Within r²SCAN with HSE06 band edges, CaTc/a-HfO2 (remark: a learned potential made the glass; doubtful) is found to have a hole Schottky barrier of 4.63 eV. Within r²SCAN with HSE06 band edges, Zr3Ba/a-Al2O3 (remark: a learned potential made the glass; doubtful) is found to have a hole Schottky barrier of 5.06 eV. Within r²SCAN with HSE06 band edges, Pt3Si/a-HfSiO4 (remark: a learned potential made the glass; doubtful) is found to have a hole Schottky barrier of 3.63 eV. a hexagonal Ti2InN(0001)/rhombohedral Bi2Se3(0001) Schottky contact, lattice match 2 was studied in r²SCAN+rVV10 with HSE06 band edges (remark: this method failed a lab check: a barrier's change between two metals on one substrate), where its hole Schottky barrier equals 1.10 eV. Within r²SCAN with HSE06 band edges, La/a-SiO2 (remark: a learned potential made the glass; doubtful) is found to have a hole Schottky barrier of 6.01 eV. Within r²SCAN with HSE06 band edges, Ta3Y/a-ZrO2 (remark: a learned potential made the glass; doubtful) is found to have a hole Schottky barrier of 4.31 eV. Within r²SCAN with HSE06 band edges, Hf3Mo/a-SiO2 (remark: a learned potential made the glass; doubtful) is found to have a hole Schottky barrier of 5.62 eV. Mo3Pt/a-SiO2 was studied in r²SCAN with HSE06 band edges (remark: a learned potential made the glass; doubtful), where its hole Schottky barrier equals 4.95 eV. Within r²SCAN+rVV10 with HSE06 band edges, PbI2 monolayer on a W(110) electrode (remark: the sheet didn't stay whole; this method failed a lab check: a barrier's change between two contacts, against spectra) is found to have a hole Schottky barrier of 1.23 eV. AlCa/a-Al2O3 was studied in r²SCAN with HSE06 band edges (remark: a learned potential made the glass; doubtful), where its hole Schottky barrier equals 5.15 eV. Within r²SCAN+rVV10 with HSE06 band edges, a cubic Cu(110)/rhombohedral Bi2Se3(0001) Schottky contact (remark: this method failed a lab check: a barrier's change between two metals on one substrate) is found to have a hole Schottky barrier of 1.26 eV. Within r²SCAN with HSE06 band edges, Nb3Ru on amorphous Al2O3 (remark: a learned potential made the glass; doubtful) is found to have a hole Schottky barrier of 4.60 eV. PbW/a-ZrO2 was studied in r²SCAN with HSE06 band edges (remark: a learned potential made the glass; doubtful), where its hole Schottky barrier equals 3.70 eV. an orthorhombic Ir2Si(001)/rhombohedral Bi2Se3(0001) Schottky contact was studied in r²SCAN+rVV10 with HSE06 band edges (remark: this method failed a lab check: a barrier's change between two metals on one substrate), where its hole Schottky barrier equals 0.656 eV. Within r²SCAN with hybrid band edges, GaN covered by a-Al0.8Sc0.2O1.29N0.14 (remark: a learned potential made the glass) is found to have a valence-band offset (semiconductor minus the insulator) of 0.708 eV. Sb3Sc/a-HfO2 was studied in r²SCAN with HSE06 band edges (remark: a learned potential made the glass; doubtful), where its hole Schottky barrier equals 4.14 eV. Bi3Pt on amorphous HfO2 was studied in r²SCAN with HSE06 band edges (remark: a learned potential made the glass; doubtful), where its hole Schottky barrier equals 3.41 eV. Al3Pb/a-HfO2 was studied in r²SCAN with HSE06 band edges (remark: a learned potential made the glass; doubtful), where its hole Schottky barrier equals 4.42 eV. a hexagonal ZrNi3(10-10)/rhombohedral Bi2Se3(0001) Schottky contact was studied in r²SCAN+rVV10 with HSE06 band edges (remark: this method failed a lab check: a barrier's change between two metals on one substrate), where its hole Schottky barrier equals 0.640 eV. Within r²SCAN with HSE06 band edges, MoPb on amorphous Al2O3 (remark: a learned potential made the glass; doubtful) is found to have a hole Schottky barrier of 4.16 eV. Within r²SCAN with hybrid band edges, GaN covered by a-Al0.7Si0.3O1.65 (remark: a learned potential made the glass) is found to have a valence-band offset (semiconductor minus the insulator) of 1.39 eV. Within r²SCAN with HSE06 band edges, Ti3Cu/a-SiO2 (remark: a learned potential made the glass; doubtful) is found to have a hole Schottky barrier of 5.36 eV. GaN covered by a-Ga0.7Si0.3O1.65 was studied in r²SCAN with hybrid band edges (remark: a learned potential made the glass), where its valence-band offset (semiconductor minus the insulator) equals 1.38 eV. 4H-SiC covered by a-Mg0.7Al0.3O1.15 was studied in r²SCAN with hybrid band edges (remark: a learned potential made the glass), where its valence-band offset (semiconductor minus the insulator) equals 2.79 eV. Within r²SCAN+rVV10 with HSE06 band edges, a hexagonal Er(0001)/cubic PbSe(100) Schottky contact (remark: this method failed a lab check: a barrier's change between two metals on one substrate; 4f levels left out) is found to have a hole Schottky barrier of 0.133 eV. Within r²SCAN with hybrid band edges, amorphous La0.7Al0.3O1.5 on 4H-SiC (remark: a learned potential made the glass) is found to have a valence-band offset (semiconductor minus the insulator) of 1.96 eV. 4H-SiC covered by a-Sm0.9Nb0.1O1.6 was studied in r²SCAN with hybrid band edges (remark: a learned potential made the glass; 4f levels left out), where its valence-band offset (semiconductor minus the insulator) equals 2.42 eV. PtTa/a-ZrO2 was studied in r²SCAN with HSE06 band edges (remark: a learned potential made the glass; doubtful), where its hole Schottky barrier equals 3.74 eV. C2/m NbAs2(001) on Pnma SnS(100) was studied in r²SCAN+rVV10 with HSE06 band edges (remark: this method failed a lab check: a barrier's change between two metals on one substrate), where its hole Schottky barrier equals 1.22 eV. AuIr/a-Al2O3 was studied in r²SCAN with HSE06 band edges (remark: a learned potential made the glass; doubtful), where its hole Schottky barrier equals 3.40 eV. Within r²SCAN+rVV10 with HSE06 band edges, BiOCl monolayer on a TiN(100) electrode (remark: this method failed a lab check: a barrier's change between two contacts, against spectra) is found to have a hole Schottky barrier of 4.12 eV. Within r²SCAN with hybrid band edges, amorphous Mg0.6Al0.4O1.2 on 4H-SiC (remark: a learned potential made the glass) is found to have a valence-band offset (semiconductor minus the insulator) of 2.84 eV.